DFT results

SiH4 adsorbed on bare Cu(110), coverage 0.93 per nm², intact by RPBE (remark: at best metastable, as a reacted form is lower in r2SCAN+rVV10) => shortest bond from adsorbate Si to surface Cu 2.41 Å